Computed values

Task: estimate the r2SCAN result for La5RuIn (P4/mmm).
Answer: unscreened Drude plasma energy 3.40 eV, smallest principal Drude plasma energy ħω_p 3.22 eV, first (lowest) plasmon energy 10.10 eV, quasi-static Q_LSPR (−ε_1/ε_2) at 633 nm 0.21, opaque-surface solar absorptance α_sol 38 % and daylight transmittance of a 10 nm film 23 %

Q: What does r2SCAN give for Zn2InGa3 (C2/m)?
A: The unscreened Drude plasma energy is 5.62 eV, the smallest principal Drude plasma energy ħω_p is 4.95 eV, the first (lowest) plasmon energy is 12.56 eV, the quasi-static Q_LSPR (−ε_1/ε_2) at 633 nm is 0.77, the opaque-surface solar absorptance α_sol is 22 % and the daylight transmittance of a 10 nm film is 11 %.

Q: What does r2SCAN give for Ca2Pd3AuSi4 (P-4m2)?
A: The unscreened Drude plasma energy is 5.01 eV, the quasi-static Q_LSPR (−ε_1/ε_2) at 633 nm is 0.71, the opaque-surface solar absorptance α_sol is 37 %, the daylight transmittance of a 10 nm film is 44 % and the avg. Im ε_inter for λ from 800 to 2500 nm is 27.

Q: What does r2SCAN give for Sr2Ag4Sn3Bi (P-4m2)?
A: The unscreened Drude plasma energy is 4.17 eV, the smallest principal Drude plasma energy ħω_p is 3.72 eV, the first (lowest) plasmon energy is 11.28 eV, the quasi-static Q_LSPR (−ε_1/ε_2) at 633 nm is 0.56, the opaque-surface solar absorptance α_sol is 37 % and the daylight transmittance of a 10 nm film is 49 %.

Task: estimate the r2SCAN result for La3Ga5 (Cmcm).
Answer: unscreened Drude plasma energy 2.03 eV, smallest principal Drude plasma energy ħω_p 1.65 eV, first (lowest) plasmon energy 12.70 eV, opaque-surface solar absorptance α_sol 46 %, daylight transmittance of a 10 nm film 24 % and width of the hyperbolic region 0.00 eV

Q: What does r2SCAN give for VCrB (Cmcm)?
A: The unscreened Drude plasma energy is 1.97 eV, the smallest principal Drude plasma energy ħω_p is 1.50 eV, the first (lowest) plasmon energy is 11.88 eV, the opaque-surface solar absorptance α_sol is 42 %, the daylight transmittance of a 10 nm film is 14 % and the width of the hyperbolic region is 0.00 eV.

Q: What does r2SCAN give for PdPt2In4 (R-3m)?
A: The unscreened Drude plasma energy is 6.15 eV, the smallest principal Drude plasma energy ħω_p is 5.41 eV, the first (lowest) plasmon energy is 10.21 eV, the quasi-static Q_LSPR (−ε_1/ε_2) at 633 nm is 0.78, the opaque-surface solar absorptance α_sol is 29 % and the daylight transmittance of a 10 nm film is 35 %.

Q: What does r2SCAN give for Pd4Cu3 (R-3m)?
A: The unscreened Drude plasma energy is 4.76 eV, the smallest principal Drude plasma energy ħω_p is 4.22 eV, the quasi-static Q_LSPR (−ε_1/ε_2) at 633 nm is 0.62, the opaque-surface solar absorptance α_sol is 32 %, the daylight transmittance of a 10 nm film is 28 % and the width of the hyperbolic region is 0.00 eV.

Q: What does r2SCAN give for ScFe2B2 (I4/mmm)?
A: The unscreened Drude plasma energy is 4.40 eV, the smallest principal Drude plasma energy ħω_p is 4.35 eV, the first (lowest) plasmon energy is 19.81 eV, the quasi-static Q_LSPR (−ε_1/ε_2) at 633 nm is 0.07, the opaque-surface solar absorptance α_sol is 41 % and the daylight transmittance of a 10 nm film is 21 %.

Task: estimate the r2SCAN result for Sc4RhAl (F-43m).
Answer: unscreened Drude plasma energy 1.07 eV, first (lowest) plasmon energy 13.05 eV, opaque-surface solar absorptance α_sol 42 %, daylight transmittance of a 10 nm film 24 % and avg. Im ε_inter for λ from 800 to 2500 nm 43

Task: estimate the r2SCAN result for La2RhIrGa4 (Amm2).
Answer: unscreened Drude plasma energy 3.74 eV, smallest principal Drude plasma energy ħω_p 3.47 eV, first (lowest) plasmon energy 13.80 eV, quasi-static Q_LSPR (−ε_1/ε_2) at 633 nm 0.05, opaque-surface solar absorptance α_sol 43 % and daylight transmittance of a 10 nm film 25 %

Task: estimate the r2SCAN result for Ni2Rh (Cmcm).
Answer: unscreened Drude plasma energy 5.69 eV, smallest principal Drude plasma energy ħω_p 4.96 eV, quasi-static Q_LSPR (−ε_1/ε_2) at 633 nm 0.51, opaque-surface solar absorptance α_sol 28 %, daylight transmittance of a 10 nm film 15 % and width of the hyperbolic region 0.00 eV

Task: estimate the r2SCAN result for CaIrZn4 (Pmma).
Answer: unscreened Drude plasma energy 3.87 eV, smallest principal Drude plasma energy ħω_p 3.08 eV, first (lowest) plasmon energy 13.29 eV, quasi-static Q_LSPR (−ε_1/ε_2) at 633 nm 0.66, opaque-surface solar absorptance α_sol 36 % and daylight transmittance of a 10 nm film 31 %

Q: What does r2SCAN give for MoPdPt (Pmmn)?
A: The unscreened Drude plasma energy is 5.53 eV, the smallest principal Drude plasma energy ħω_p is 3.99 eV, the opaque-surface solar absorptance α_sol is 35 %, the daylight transmittance of a 10 nm film is 11 %, the width of the hyperbolic region is 0.00 eV and the avg. Im ε_inter for λ from 800 to 2500 nm is 46.

Task: estimate the r2SCAN result for ZrNb3C4 (Cmmm).
Answer: unscreened Drude plasma energy 5.93 eV, first (lowest) plasmon energy 17.56 eV, quasi-static Q_LSPR (−ε_1/ε_2) at 633 nm 0.03, opaque-surface solar absorptance α_sol 43 %, daylight transmittance of a 10 nm film 45 % and width of the hyperbolic region 0.00 eV

Task: estimate the r2SCAN result for Zr7Ni3 (P63mc).
Answer: unscreened Drude plasma energy 1.49 eV, first (lowest) plasmon energy 16.33 eV, quasi-static Q_LSPR (−ε_1/ε_2) at 633 nm 0.18, opaque-surface solar absorptance α_sol 39 %, daylight transmittance of a 10 nm film 22 % and width of the hyperbolic region 0.00 eV

Q: What does r2SCAN give for Hf2CTe (R3m)?
A: The unscreened Drude plasma energy is 3.03 eV, the smallest principal Drude plasma energy ħω_p is 2.61 eV, the first (lowest) plasmon energy is 19.90 eV, the interband absorption edge is 0.35 eV, the opaque-surface solar absorptance α_sol is 53 % and the daylight transmittance of a 10 nm film is 34 %.

Task: estimate the r2SCAN result for Ta6CrPt (I4/mmm).
Answer: unscreened Drude plasma energy 4.51 eV, smallest principal Drude plasma energy ħω_p 3.74 eV, first (lowest) plasmon energy 21.65 eV, quasi-static Q_LSPR (−ε_1/ε_2) at 633 nm 0.31, opaque-surface solar absorptance α_sol 35 % and daylight transmittance of a 10 nm film 21 %

Q: What does r2SCAN give for LaMg2Ag (Cmcm)?
A: The unscreened Drude plasma energy is 3.37 eV, the smallest principal Drude plasma energy ħω_p is 3.05 eV, the first (lowest) plasmon energy is 10.69 eV, the quasi-static Q_LSPR (−ε_1/ε_2) at 633 nm is 0.63, the opaque-surface solar absorptance α_sol is 34 % and the daylight transmittance of a 10 nm film is 25 %.

Task: estimate the r2SCAN result for Y3ScZn2 (P4/mmm).
Answer: unscreened Drude plasma energy 3.16 eV, smallest principal Drude plasma energy ħω_p 2.26 eV, first (lowest) plasmon energy 12.58 eV, opaque-surface solar absorptance α_sol 47 %, daylight transmittance of a 10 nm film 29 % and width of the hyperbolic region 0.00 eV

Task: estimate the r2SCAN result for Nb2NiSn (P4/mmm).
Answer: unscreened Drude plasma energy 4.78 eV, smallest principal Drude plasma energy ħω_p 3.43 eV, first (lowest) plasmon energy 19.04 eV, quasi-static Q_LSPR (−ε_1/ε_2) at 633 nm 0.12, opaque-surface solar absorptance α_sol 39 % and daylight transmittance of a 10 nm film 27 %

Q: What does r2SCAN give for RhPd2Sb6 (P-31m)?
A: The unscreened Drude plasma energy is 3.78 eV, the smallest principal Drude plasma energy ħω_p is 3.61 eV, the first (lowest) plasmon energy is 16.02 eV, the quasi-static Q_LSPR (−ε_1/ε_2) at 633 nm is 0.03, the opaque-surface solar absorptance α_sol is 38 % and the daylight transmittance of a 10 nm film is 14 %.

Task: estimate the r2SCAN result for LaRh2GaP (P4/nmm).
Answer: unscreened Drude plasma energy 4.08 eV, smallest principal Drude plasma energy ħω_p 3.75 eV, first (lowest) plasmon energy 14.54 eV, opaque-surface solar absorptance α_sol 45 %, daylight transmittance of a 10 nm film 34 % and width of the hyperbolic region 0.00 eV

Q: What does r2SCAN give for CaHfRh (P4/nmm)?
A: The unscreened Drude plasma energy is 3.04 eV, the smallest principal Drude plasma energy ħω_p is 2.05 eV, the first (lowest) plasmon energy is 12.03 eV, the quasi-static Q_LSPR (−ε_1/ε_2) at 633 nm is 0.13, the opaque-surface solar absorptance α_sol is 50 % and the daylight transmittance of a 10 nm film is 36 %.

Q: What does r2SCAN give for Ti2AuC (Cmcm)?
A: The unscreened Drude plasma energy is 3.29 eV, the smallest principal Drude plasma energy ħω_p is 2.37 eV, the first (lowest) plasmon energy is 11.63 eV, the opaque-surface solar absorptance α_sol is 45 %, the daylight transmittance of a 10 nm film is 28 % and the width of the hyperbolic region is 0.00 eV.

Q: What does r2SCAN give for Hf6IrAl2 (P-62m)?
A: The unscreened Drude plasma energy is 3.76 eV, the smallest principal Drude plasma energy ħω_p is 2.19 eV, the first (lowest) plasmon energy is 16.40 eV, the opaque-surface solar absorptance α_sol is 45 %, the daylight transmittance of a 10 nm film is 25 % and the width of the hyperbolic region is 0.00 eV.

Q: What does r2SCAN give for HfZrAuC (R3m)?
A: The unscreened Drude plasma energy is 3.09 eV, the smallest principal Drude plasma energy ħω_p is 2.04 eV, the first (lowest) plasmon energy is 13.88 eV, the quasi-static Q_LSPR (−ε_1/ε_2) at 633 nm is 0.12, the opaque-surface solar absorptance α_sol is 47 % and the daylight transmittance of a 10 nm film is 34 %.

Q: What does r2SCAN give for Pd3Ag4Au4 (Amm2)?
A: The unscreened Drude plasma energy is 5.24 eV, the smallest principal Drude plasma energy ħω_p is 4.54 eV, the quasi-static Q_LSPR (−ε_1/ε_2) at 633 nm is 0.41, the opaque-surface solar absorptance α_sol is 35 %, the daylight transmittance of a 10 nm film is 32 % and the width of the hyperbolic region is 0.00 eV.

Task: estimate the r2SCAN result for V-phase Nb4Ni4Si7.
Answer: unscreened Drude plasma energy 2.26 eV, first (lowest) plasmon energy 20.97 eV, opaque-surface solar absorptance α_sol 45 %, daylight transmittance of a 10 nm film 25 %, width of the hyperbolic region 0.00 eV and avg. Im ε_inter for λ from 800 to 2500 nm 44

Task: estimate the r2SCAN result for Mg8GaSn2 (C2/m).
Answer: unscreened Drude plasma energy 5.67 eV, smallest principal Drude plasma energy ħω_p 5.31 eV, first (lowest) plasmon energy 12.24 eV, quasi-static Q_LSPR (−ε_1/ε_2) at 633 nm 0.44, opaque-surface solar absorptance α_sol 28 % and daylight transmittance of a 10 nm film 13 %

Task: estimate the r2SCAN result for Ca2AgSi3 (Fmmm).
Answer: unscreened Drude plasma energy 1.93 eV, smallest principal Drude plasma energy ħω_p 1.61 eV, first (lowest) plasmon energy 13.56 eV, opaque-surface solar absorptance α_sol 58 %, daylight transmittance of a 10 nm film 27 % and width of the hyperbolic region 0.02 eV

Task: estimate the r2SCAN result for Ti4CO (I41md).
Answer: unscreened Drude plasma energy 2.72 eV, smallest principal Drude plasma energy ħω_p 2.29 eV, first (lowest) plasmon energy 15.71 eV, opaque-surface solar absorptance α_sol 47 %, daylight transmittance of a 10 nm film 24 % and width of the hyperbolic region 0.00 eV